crystal	symmetry	system	theory	surface formation energy [J/m2]
(0001) NaHfTi2N4 surface	P3m1	-	r2SCAN	0.91
KPb14RuO16	P4mm	(102) surface	r²SCAN+rVV10	0.46